Computed values

When the $\mathrm{S_{N}}$–$\mathrm{V_{Ga}}$ complex in GaN (charge 0, spin 1, about C1 symmetry, nucleus: S with 3 Ga at 2.25 to 2.29 Å, part of the defect, 3.07 Å from the atom with the most spin) is calculated with DFT-HSE06, the quadrupole coupling eQVzz/h of ³³S is 4.13 MHz, the field-gradient asymmetry η is 0.08, the net spin on the atom (in its Voronoi cell) is 0.055 electrons, the net s spin on the atom (in its PAW sphere) is 0.008 electrons, the net p spin on the atom (in its PAW sphere) is 0.035 electrons and the net d spin on the atom (in its PAW sphere) is 0.001 electrons.

When S on Si's site in zinc-blende SiGe (F-43m) (an ordered alloy, charge +1, spin 1/2, about Td symmetry, nucleus: S with 4 Ge at 2.51 Å, part of the defect, 2.51 Å from the atom with the most spin) is calculated with DD-PBE0 on HSE06 geometries, the quadrupole coupling eQVzz/h of ³³S is 0.00 MHz and the net spin on the atom (in its Voronoi cell) is 0.055 electrons.